{"formula": "Sc2Co3Cu2Au2", "sg": "Fmm2", "xc": "DFT (r2SCAN)", "formation energy [eV atom⁻¹]": -0.38}
{"formula": "HfZrTa2Se8", "sg": "C2/m", "xc": "optB88-vdW", "remark": "doubtful: it includes the strain energy of another functional's geometry", "formation energy [eV atom⁻¹]": -1.12}
{"formula": "IrRh2Al4", "sg": "Cmmm", "xc": "SCAN", "remark": "doubtful: it includes the strain energy of another functional's geometry", "formation energy [eV atom⁻¹]": -1.10}
{"formula": "InAsS3", "sg": "Immm, No. 71", "xc": "DFT (r2SCAN)", "formation energy [eV atom⁻¹]": -0.12}
{"formula": "Ta8Rh", "sg": "I4/mmm, No. 139", "xc": "r2SCAN+SOC", "remark": "doubtful: it includes the strain energy of another functional's geometry", "formation energy [eV atom⁻¹]": -0.16}
{"formula": "ZrFe2OsB2", "sg": "Cmmm", "xc": "MS-B86bl", "formation energy [eV atom⁻¹]": -0.41}
{"formula": "Cd2HgSSe2", "sg": "P3m1", "xc": "vdW-DF-cx", "remark": "doubtful: it includes the strain energy of another functional's geometry", "formation energy [eV atom⁻¹]": -0.42}
{"formula": "Ni2CuAl4", "sg": "C2/m, No. 12", "xc": "hybrid DFT (HSE06)", "formation energy [eV atom⁻¹]": -0.47}